{"compound": "CeP5O14", "space_group": "P1", "method": "r²SCAN", "crystallographic density Dx [g/cm3]": 3.14, "E_compound − E_competing phases [meV per atom]": 7, "crystal binding energy relative to isolated atoms [eV atom⁻¹]": 5.55, "experiment": "CeP5O14 (P21/c): density = 3.5 g/cm³"}
{"compound": "Lu-Mn-Pt compound Lu2MnPt2", "space_group": "P4/mbm, no. 127", "method": "r²SCAN", "crystallographic density Dx [g/cm3]": 13.07, "E_compound − E_competing phases [meV per atom]": 64, "crystal binding energy relative to isolated atoms [eV atom⁻¹]": 5.69, "DOS at EF [per eV per atom]": 0.51}
{"compound": "Tl3SbS4", "space_group": "I-43m, no. 217", "method": "r2SCAN+rVV10", "crystallographic density Dx [g/cm3]": 6.36, "E_compound − E_competing phases [meV per atom]": 27, "crystal binding energy relative to isolated atoms [eV atom⁻¹]": 3.13, "experiment": "Tl3SbS4 (P1): density = 6.45 g/cm³ (X-ray density, X-ray diffraction)"}
{"compound": "Sr2ScRuO6 (strontium scandium ruthenium oxide)", "space_group": "P2_1/c, no. 14", "method": "r2SCAN+rVV10", "crystallographic density Dx [g/cm3]": 5.52, "E_compound − E_competing phases [meV per atom]": -77, "crystal binding energy relative to isolated atoms [eV atom⁻¹]": 6.03}
{"compound": "K2Li4Te3 (potassium lithium telluride)", "space_group": "Pnma, no. 62", "method": "r²SCAN", "crystallographic density Dx [g/cm3]": 3.23, "E_compound − E_competing phases [meV per atom]": 41, "crystal binding energy relative to isolated atoms [eV atom⁻¹]": 2.85}
{"compound": "CsCuF6 (cesium copper fluoride)", "space_group": "Pnnm, no. 58", "method": "r²SCAN", "crystallographic density Dx [g/cm3]": 3.80, "E_compound − E_competing phases [meV per atom]": 22, "crystal binding energy relative to isolated atoms [eV atom⁻¹]": 2.89}
{"compound": "RbBrF2", "space_group": "I4/mcm, no. 140", "method": "r2SCAN+rVV10", "crystallographic density Dx [g/cm3]": 3.89, "E_compound − E_competing phases [meV per atom]": 50, "crystal binding energy relative to isolated atoms [eV atom⁻¹]": 2.86}
{"compound": "Co2(PO4)(OH)", "space_group": "Cc, no. 9", "method": "r²SCAN", "crystallographic density Dx [g/cm3]": 4.07, "crystal binding energy relative to isolated atoms [eV atom⁻¹]": 4.89}
{"compound": "MnBr2 (manganese bromide)", "space_group": "P-1, no. 2", "method": "r2SCAN+rVV10", "crystallographic density Dx [g/cm3]": 4.60, "E_compound − E_competing phases [meV per atom]": 20, "crystal binding energy relative to isolated atoms [eV atom⁻¹]": 3.34, "experiment": "MnBr2 (CdI2 type, P-3m1): cohesive energy = 209.4 kcal/mol; MnBr2 (P-3m1): density = 4.385 g/cm³ (298 K, specific gravity 25/4 C)"}
{"compound": "Sr2GeP4", "space_group": "I-42d, no. 122", "method": "r²SCAN", "crystallographic density Dx [g/cm3]": 3.55, "E_compound − E_competing phases [meV per atom]": 47, "crystal binding energy relative to isolated atoms [eV atom⁻¹]": 3.80}
{"compound": "CsLiCd2Te3", "space_group": "Pmm2", "method": "r²SCAN", "crystallographic density Dx [g/cm3]": 5.06, "E_compound − E_competing phases [meV per atom]": 65, "crystal binding energy relative to isolated atoms [eV atom⁻¹]": 2.47}
{"compound": "VMoCl6 (vanadium molybdenum chloride)", "space_group": "P-62m, no. 189", "method": "r2SCAN+U+rVV10", "crystallographic density Dx [g/cm3]": 3.02, "E_compound − E_competing phases [meV per atom]": 45}
{"compound": "Rb3TaTe4", "space_group": "Cmcm", "system": "no spin", "method": "r2SCAN+rVV10", "crystallographic density Dx [g/cm3]": 4.59, "crystal binding energy relative to isolated atoms [eV atom⁻¹]": 3.54}
{"compound": "K4SnSe4", "space_group": "P-421c", "method": "GGA-PBE", "crystallographic density Dx [g/cm3]": 2.99, "E_compound − E_competing phases [meV per atom]": 16, "crystal binding energy relative to isolated atoms [eV atom⁻¹]": 2.93, "experiment": "K4SnSe4 (orthorhombic): density = 3.13 g/cm³ (single crystal, calculated from X-ray cell)"}
{"compound": "Sc-Ni-Al compound ScNi4Al8", "space_group": "I4/mmm, no. 139", "method": "r²SCAN", "crystallographic density Dx [g/cm3]": 4.60, "E_compound − E_competing phases [meV per atom]": 8, "crystal binding energy relative to isolated atoms [eV atom⁻¹]": 4.56, "DOS at EF [per eV per atom]": 0.34}
{"compound": "ZrTa3N2 (zirconium tantalum nitride)", "space_group": "P31m, no. 157", "method": "r²SCAN", "crystallographic density Dx [g/cm3]": 13.23, "E_compound − E_competing phases [meV per atom]": 39, "crystal binding energy relative to isolated atoms [eV atom⁻¹]": 7.65, "DOS at EF [per eV per atom]": 0.31}